Calculated properties

1. S1 Se1 Te2 Zn4 (space group #160): GGA-PBEsol volume 24.3 Å^3/atom
2. Bi6 Ga5 In1 (space group #156), (0001)-plane biaxial strain: -1%: GGA-PBEsol volume 32.4 Å^3/atom